formula, space group, functional, r2SCAN band gap with spin-orbit coupling [eV]
Li2BaSnTe4, I-42m, r2SCAN + spin-orbit coupling, 0.84
CaY2S4, Pnma, r2SCAN + spin-orbit coupling, 1.92
ScPSe4, C2/m, r2SCAN + spin-orbit coupling, 0.99
C8H10ClNO3, P-1, r2SCAN + spin-orbit coupling, 2.88
TlBa3IrO6, R-3c, r2SCAN + spin-orbit coupling, 0.46
LiCdScF6, P-31c, r2SCAN + spin-orbit coupling, 6.27
K2LiBi, Cmcm, r2SCAN + spin-orbit coupling, 0.57
Pt4SeS3, P-4m2, r2SCAN + spin-orbit coupling, 0.53
ordered Cs1.5Na0.5ZnCl4, P-3m1, r2SCAN + spin-orbit coupling, 5.29
C10H12O4, P-1, r2SCAN + spin-orbit coupling, 1.88
Ga2SbTe4, P4/nnc, r2SCAN + spin-orbit coupling, 0.89
C14H20O8, C2, r2SCAN + spin-orbit coupling, 5.04
CsAcSnS4, P21/m, r2SCAN + spin-orbit coupling, 2.76
Cs2Li2SrBr6, C2/m, r2SCAN + spin-orbit coupling, 4.96
Sr7SiN6, Pbcn, r2SCAN + spin-orbit coupling, 1.66
vendidaite (Al2(SO4)(OH)3Cl·6H2O), -, r2SCAN + spin-orbit coupling, 6.30